Calculated properties

## α-Al₂O₃, substitutional Mn impurity at the Al site, charge -1, spin 5/2, about C3 symmetry, nucleus: Al with 6 O at 1.80 to 2.00 Å, 3.16 Å from the atom with the most spin, mean of 3 alike
PBEsol on HSE06 geometries results
remark: the isotropic part lacks core polarization
isotropic ²⁷Al HFCC: 1.88 MHz
²⁷Al anisotropic hyperfine constant b (A∥ = a + 2b): 0.63 MHz

## wurtzite AlN (space group P63mc), Ca on Al's site, charge 0, spin 1/2, about Cs symmetry, nucleus: Al with 4 N at 1.86 to 1.90 Å, 1.9 Å from the atom with the most spin, mean of 2 alike
HSE06 results
remark: the isotropic part lacks core polarization
isotropic ²⁷Al HFCC: -27.7 MHz
²⁷Al anisotropic hyperfine constant b (A∥ = a + 2b): 0.84 MHz